Calculated properties

r²SCAN gives the yttrium zinc cadmium nitride Y$_{6}$ZnCdN$_{2}$ in Pmma (2:2 superlattice) a mean distance from Cd to its 8 nearest neighbours of 3.172 Å.
r²SCAN predicts that the cadmium mercury tin selenide CdHgSn$_{2}$Se$_{2}$ in Pmma (2:2 superlattice) has a mean distance from Cd to its 8 nearest neighbours of 3.223 Å.